Calculated properties

Calculations on KCuTeS$_{3}$ in Cmcm, No. 63 with HSE06 yield a computed VBM–CBM gap of 0.39 eV.